Within HSE06, the (100) facet of VTiAs (#129) (10.6 Å film) (remark: doubtful: it includes the strain energy of another functional's geometry) is found to have an E_surf of 2.16 J/m^2. Within mBEEF, the (11-20) facet of BiAlS₂ (#166) (7.0 Å film) (remark: doubtful: it includes the strain energy of another functional's geometry) is found to have an E_surf of 0.22 J/m^2.